DFT results

tetragonal B2NP (#122), biaxially strained by +1% in the (110) plane by PBEsol => hole effective mass (harmonic mean over directions) 0.601 m_e, G_VRH 218.5 GPa, VRH Young's modulus 496.3 GPa, E_strain 3.163 meV/atom, mean in-plane stress σ_∥ (positive = tensile) 5.973 GPa